## an O vacancy near the interface of SiO2 on Si(001), 3.1 Å into the amorphous SiO2 from interface 2, at a site bonded to 2 Si
HISS results
remark: one site in one model; shallow levels aren't counted
single stable charge state over the full range of EF in the Si gap: 0.00 e

## oxygen vacancy near the interface of silicon (001) with HfSiO4, 0.4 Å into the amorphous HfSiO4 from interface 1, the upper (001) face of Si against HfSiO4
TASK results
remark: one site in one model; shallow levels aren't counted
single stable charge state over the full range of EF in the Si gap: 0.00 e

## In replacing one Si atom near the interface of the Si4O5N2/Si(001) stack after H addition, 3.4 Å into the Si from interface 1
HISS results
remark: one site in one model; shallow levels aren't counted
single stable charge state over the full range of EF in the Si gap: 0.00 e

## an O vacancy near the interface of Hf0.5Zr0.5O2/SiO2 on Si(001), 1.0 Å into the amorphous SiO2 from interface 4, the lower (001) face of Si against SiO2, at a site bonded to 2 Si
TASK results
remark: one site in one model; shallow levels aren't counted
single stable charge state over the full range of EF in the Si gap: 0.00 e

## twofold-coordinated N with a dangling bond (bonded to two Si) near the Si3N4/Si(001) interface, 3.3 Å into the amorphous Si3N4 from interface 2
HISS results
remark: one site in one model; shallow levels aren't counted
single stable charge state over the full range of EF in the Si gap: -1 e

## B-for-Si substitution near the HfO2/Si(001) interface, 8.6 Å into the Si from interface 1, the upper (001) face of Si against HfO2
TASK results
remark: one site in one model; shallow levels aren't counted
single stable charge state over the full range of EF in the Si gap: -1 e

## an N dangling bond (backed by two Si) with added F near the interface of Si2N2O on Si(001), 4.6 Å into the amorphous Si2N2O from interface 1
HISS results
remark: one site in one model; shallow levels aren't counted; a lower structure may be missing
single stable charge state over the full range of EF in the Si gap: 0.00 e

## interstitial oxygen near the interfaces of a ZrO2/SiO2 bilayer dielectric on Si(001), 4.7 Å into the amorphous ZrO2 from interface 3, the second interface of SiO2 with ZrO2, bonded to 1 Si + 2 Zr at charge -2
HISS results
remark: one site in one model; shallow levels aren't counted; includes a wider rearrangement of the stack; the defect moves or rebonds away from this site
single stable charge state over the full range of EF in the Si gap: -2 e